When ordered Ba0.5Sr0.5O2 (C2/m) is calculated with r2SCAN meta-GGA, the mean atomic volume is 15.6 Å3/atom.
When Cu5Al (P-62m) is calculated with r2SCAN meta-GGA, the mean atomic volume is 11.8 Å3/atom.
When Ho3NiSi2 (Pnma) is calculated with r2SCAN meta-GGA, the mean atomic volume is 21.3 Å3/atom.
When GdBiS3 (Pnma) is calculated with r²SCAN+rVV10, the mean atomic volume is 23.4 Å3/atom.
We ran r²SCAN+rVV10 on ordered Mg0.2Zn0.8O (P3m1) and found that its mean atomic volume is 11.7 Å3/atom.
When Mg2Cd3In6 (C2/m) is calculated with MS2, the mean atomic volume is 23.2 Å3/atom.
We ran r²SCAN+rVV10 on Gd2W4O15 (P21/c) and found that its mean atomic volume is 15.9 Å3/atom.
When ScNi3Si2 (C2/m) is calculated with r2SCAN meta-GGA, the mean atomic volume is 13.0 Å3/atom.
When ordered K0.25Na0.75Li3SiO4 (I4/m) is calculated with r2SCAN meta-GGA, the mean atomic volume is 10.1 Å3/atom.
When Ti4NbC4 (C2/m) is calculated with r2SCAN meta-GGA, the mean atomic volume is 11.6 Å3/atom.
When La2Pd2Al (C2/c) is calculated with r2SCAN meta-GGA, the mean atomic volume is 23.2 Å3/atom.
When Ba24Zr5VO36 (P-1) is calculated with r2SCAN meta-GGA, the mean atomic volume is 18.2 Å3/atom.